First-principles data

We ran MS0 on the (0001) surface plane of C2 Mn3 (space group R3̄c) (8.8 Å thick) and found that its work function Φ is 4.84 eV.
We ran PBEsol on the (110) surface plane of Cs2 Ni3 S4 (space group Fmmm) (7.6 Å thick) and found that its work function Φ is 3.70 eV.
We ran PBEsol on the (001) surface of CrP4 (space group C2/c) (10.6 Å film) and found that its work function Φ is 5.25 eV.
When the (010) surface of Hf3Ti2C2N3 (space group Imm2) (8.9 Å film) is calculated with r2SCAN, the work function Φ is 2.76 eV.
We ran HSE06 on the (11-20) surface of Au4In2Sb (space group R-3m) (7.2 Å film) and found that its work function Φ is 4.36 eV.
When the (110) surface plane of zircon-type EuCrO₄ (10.3 Å thick) is calculated with r2SCAN, the work function Φ is 4.78 eV.
When the (001) surface plane of Au3 In1 Sn1 (space group Pmmn) (9.8 Å thick) is calculated with PBEsol, the work function Φ is 4.40 eV.
We ran r2SCAN on the (110) surface of Nb3Ni2 (space group I4/mmm) (9.0 Å film) and found that its work function Φ is 4.35 eV.
We ran LDA on an atomically thin sheet of Bi4 Hf3 Ti1 (space group Pmmn) (1-layer slab) and found that its work function Φ is 4.57 eV.
We ran r2SCAN on the (100) surface plane of Au2 Ga2 Y1 (space group I4/mmm) (4.0 Å thick) and found that its work function Φ is 4.48 eV.
We ran mBEEF on a (110) slab of Au1 Hf1 Pt2 (approximately 12 Å thick, with Pd on the outermost Au sites) and found that its work function Φ is 4.63 eV.
We ran PBEsol on the (001) surface plane of Co4 Ga1 Se8 (space group F4̄3m) (5.0 Å thick) and found that its work function Φ is 5.00 eV.
When an atomically thin sheet of Hf1 Pt1 Se3 Te1 (space group Cm) (1-layer slab) is calculated with vdW-DF2 (remark: doubtful), the work function Φ is 4.91 eV.
We ran PBEsol on the (0001) surface plane of Pt1 Ru6 (space group R3̄m) (15.4 Å thick) and found that its work function Φ is 5.19 eV.
We ran LDA on the (101̄0) surface plane of C3 Hf2 V1 (space group P3̄m1) (8.2 Å thick) and found that its work function Φ is 3.56 eV.
We ran PBEsol on the (101̄0) surface plane of Ba2 Pt3 Zn6 (space group P6̄2m) (20.3 Å thick) and found that its work function Φ is 2.98 eV.